Calculated properties

PBEsol+D3(BJ) gives MgHgZnCdS4 in Cm (remark: doubtful: it includes the strain energy of another functional's geometry) an energy of mixing from Hg2ZnCdS4 and Mg2ZnCdS4 in the Cm structure of -2.792 meV/atom.